{"formula": "BaBiO3", "sg": "C2/m", "xc": "hybrid DFT (HSE06)", "theoretical bandgap energy [eV]": 0.00}
{"formula": "N2SeTh2", "sg": "P6_3/mmc", "xc": "hybrid DFT (HSE06)", "theoretical bandgap energy [eV]": 2.32}
{"formula": "Br2ClNa3", "sg": "Immm", "xc": "hybrid DFT (HSE06)", "theoretical bandgap energy [eV]": 5.66}
{"formula": "CsRbGeO3", "sg": "C2/m", "xc": "hybrid DFT (HSE06)", "theoretical bandgap energy [eV]": 5.09}